## Al4InP3As2 (space group R3m), P = 4.5 GPa
r2SCAN results
lattice parameter a: 3.922 angstrom
c-axis length: 48.08 angstrom
ρ_calc: 3.621 g/cm^3
mean nearest-neighbour distance: 2.364 angstrom
shortest In nearest-neighbour distance: 2.461 angstrom
distance from In to its farthest first-shell neighbor: 2.580 angstrom